DFT results

bare, unpassivated (0001) surface of the α polymorph of Al2O3, surface Al atom (bonded to 6 O; 1.0 Å below the surface's top heavy atom; one of 7 alike) by PBEsol ΔSCF on r2SCAN+rVV10 geometries -> Al 2p3/2 relative binding energy (substrate line set to zero) -0.47 eV
RuAl(110) (clean surface), surface Al atom (bonded to 6 Ru and 3 Al, and to N of the adsorbate; level with the adsorbate-free surface's top heavy atom) beside adsorbed atomic N, adsorbate coverage of 1.00 per nm² by RPBE ΔSCF on r2SCAN+rVV10 geometries (remark: its lab check passed, but had no case like this) -> Al 2p3/2 relative binding energy (substrate line set to zero) 0.56 eV
AlN(10-10) with one NH2 on each surface Al atom and one H on each surface N atom, Al atom (in C2H5Al; bonded to C, and to 3 N of the surface) of the adsorbed product of the step N-H* + N-AlEt2* → (N)2AlEt* + C2H6 (earlier: AlEt3 monomer binds at N-H and loses Et as C2H6), adsorbate coverage of 1.08 per nm² by HSE06 ΔSCF on r2SCAN+rVV10 geometries (remark: its lab check passed, but had no case like this; the product may have lower forms) -> Al 2p3/2 relative binding energy (substrate line set to zero) 0.05 eV
NiAl(110) (clean surface), surface Al atom (bonded to 6 Ni and 2 Al, and to N of the adsorbate; 0.2 Å above the adsorbate-free surface's top heavy atom) beside intact adsorbed pyridine, adsorbate coverage of 1.08 per nm² by r2SCAN ΔSCF on r2SCAN+rVV10 geometries (remark: its lab check passed, but had no case like this) -> Al 2p3/2 relative binding energy (substrate line set to zero) 0.31 eV, Al 2p3/2 CLS in the initial-state approximation, relative to the substrate peak 0.42 eV, Al 2p3/2 XPS shift due to final-state effects, measured from the substrate's own peak -0.11 eV